Calculated properties

We ran r2SCAN+rVV10 on Ba4In8AsP7 (space group P3m1) and found that its ΔEf is -0.77 eV per atom.
We ran r2SCAN on MoTi₂Si₂N₆ (space group P6₃/mmc, hexagonal) and found that its ΔEf is -1.23 eV per atom.
When ScYTe₆ (space group Pmmn, orthorhombic) is calculated with r2SCAN+rVV10, the ΔEf is -0.95 eV per atom.
When ordered Sr₂.₅Ca₀.₅As₂ (space group Fdd2, orthorhombic) is calculated with r2SCAN+rVV10, the ΔEf is -1.33 eV per atom.
We ran r2SCAN+U on TaV3O4(PO4)4 (space group P4) and found that its ΔEf is -2.51 eV per atom.
When SrCu2S2 (space group P-3m1) is calculated with HSE06, the ΔEf is -1.10 eV per atom.
When Nb₂ZrC₃ (space group P3̄m1, trigonal) is calculated with r2SCAN, the ΔEf is -0.78 eV per atom.
We ran r2SCAN on SiO₂ (silicon(IV) oxide) (space group P4̄2₁m, tetragonal) and found that its ΔEf is -2.99 eV per atom. In the lab, SiO2 (low-quartz, P3121) shows a formation enthalpy of -910.6 kJ/mol (298 K).
We ran HSE06 on Pt₄SrAs₆ (space group C2/c, monoclinic) and found that its ΔEf is -0.82 eV per atom.
When ScZrSb2 (space group Pmma) is calculated with r2SCAN+rVV10, the ΔEf is -0.97 eV per atom.
We ran r2SCAN+rVV10 on zinc blende ZnPo and found that its ΔEf is -0.27 eV per atom.
When AlVO₄ (aluminium orthovanadate) (space group I4₁md, tetragonal) is calculated with r2SCAN, the ΔEf is -2.78 eV per atom.
We ran r2SCAN on InCdPS (space group R3m, rhombohedral) and found that its ΔEf is -0.58 eV per atom.
We ran r2SCAN+U on WO (space group Cccm) and found that its ΔEf is -0.81 eV per atom.
We ran r2SCAN on Zn₂MgSe₃ (space group Cc, monoclinic) and found that its ΔEf is -1.05 eV per atom.
We ran r2SCAN+rVV10 on NO₂F (nitryl fluoride) (space group Cc, monoclinic) and found that its ΔEf is -0.54 eV per atom.
When BiAsO₃ (space group Cc, monoclinic) is calculated with r2SCAN+D4, the ΔEf is -1.37 eV per atom.
When Sc₄Ca₂O₇ (space group P1̄, triclinic) is calculated with r2SCAN, the ΔEf is -3.37 eV per atom.
When SnHfO₄ (space group Pmn2₁, orthorhombic) is calculated with r2SCAN, the ΔEf is -2.81 eV per atom.
We ran r2SCAN on scheelite-type ZnCaF₄ and found that its ΔEf is -3.40 eV per atom.
When cubic strontium cobaltate is calculated with r2SCAN, the ΔEf is -1.95 eV per atom.
When Cd₂MgCs₂Te₄ (space group Pnma, orthorhombic) is calculated with r2SCAN+rVV10, the ΔEf is -0.97 eV per atom.
When NbBaO₂N (space group Pmc2₁, orthorhombic) is calculated with r2SCANh, the ΔEf is -2.56 eV per atom.
When ReSr₂C₂ (space group Pnma, orthorhombic) is calculated with PBEsol, the ΔEf is 0.10 eV per atom.
When monoclinic ferric orthophosphate (space group P2₁/c, monoclinic) is calculated with r2SCAN+U, the ΔEf is -2.19 eV per atom. Experiment gives FePO4 (phase not stated) a formation enthalpy of -1297.5 kJ/mol (298 K).
When BSCl (space group P6₃mc, hexagonal) is calculated with HSE06+D3, the ΔEf is -0.71 eV per atom.
When IrPt₂Te₄ (space group R3̄m, rhombohedral) is calculated with r2SCAN+rVV10, the ΔEf is -0.34 eV per atom.
When Ta₃InSe₂ (space group P4/mmm, tetragonal) is calculated with PBEsol, the ΔEf is -0.40 eV per atom.
When Sc₂CF (space group P4/mmm, tetragonal) is calculated with r2SCAN, the ΔEf is -1.67 eV per atom.
We ran r2SCAN on CrNiAs2 (space group P-3m1) and found that its ΔEf is -0.29 eV per atom.
We ran r2SCAN on HgPdAc₂ (space group Fm3̄m, cubic) and found that its ΔEf is -0.61 eV per atom.
When Ta₈Hf₄Sb₃As (space group Cm, monoclinic) is calculated with r2SCAN, the ΔEf is -0.37 eV per atom.